DFT results

- FeIrV6 (Pm-3), Fe_V[0], 32-atom simulation cell: r²SCAN (remark: doubtful: the cells may be in different spin or electronic states, so their differences needn't come from the stated change) net spin magnetization integrated over the cell 2.773 μ_B
- ordered Ga0.75Al0.25P0.75As0.25 (Pmm2), V_As[0], 32-atom simulation cell: HSE (remark: doubtful: the k-mesh, or the interpolation on it, may be too coarse) net spin magnetization integrated over the cell 0.500 μ_B, largest atomic spin magnetic moment 0.068 μ_B
- MnTe2 (Cmcm), neutral Te vacancy, 24-atom cell: HSE net spin magnetization integrated over the cell 0.040 μ_B, largest atomic spin magnetic moment 4.157 μ_B
- beta-Sr2SiO4 (P21/c), Ir substituting for Si, 1 in 4: GGA-PBEsol net spin magnetization integrated over the cell 3 μ_B
- AgCl6Li2Mn (P1), V_Cl[0] (site 3 of 6), 30-atom simulation cell: GGA-PBEsol net spin magnetization integrated over the cell 13 μ_B, largest atomic spin magnetic moment 4.148 μ_B
- Ba3HfO9Sn2 (P-3m1), In_Sn, 1 of 6 replaced: vdW-DF2 (remark: doubtful) net spin magnetization integrated over the cell 0.975 μ_B
- Cs2MnSe2 (Ibam), Se_i[0], 30-atom simulation cell: LDA (remark: not the ground state) net spin magnetization integrated over the cell 30 μ_B, largest atomic spin magnetic moment 4.644 μ_B
- chalcopyrite AgAlSe2 (I-42d), Co substituting for Al, 1 in 8: GGA-PBEsol (remark: doubtful: the moment doesn't fit the electron count, so bands are partly filled on this k-mesh) net spin magnetization integrated over the cell 2.892 μ_B, largest atomic spin magnetic moment 1.958 μ_B
- Cu2InS4Tl (I-4), Sn_Tl, 1 of 4 replaced: r²SCAN (remark: doubtful) net spin magnetization integrated over the cell 0.472 μ_B, largest atomic spin magnetic moment 0.073 μ_B
- F6GaY (Fm-3m), Zr_Y, 1 of 8 replaced: optB88-vdW net spin magnetization integrated over the cell 0.979 μ_B, largest atomic spin magnetic moment 0.720 μ_B
- GeK2Se3 (P-1), Cl_Se (site 1 of 3), 1 of 18 replaced: r²SCAN net spin magnetization integrated over the cell 1 μ_B, largest atomic spin magnetic moment 0.205 μ_B
- stannite-type copper cadmium tin selenide, Cr_Sn, 1 of 4 replaced: GGA-PBEsol net spin magnetization integrated over the cell 1.929 μ_B, largest atomic spin magnetic moment 2.304 μ_B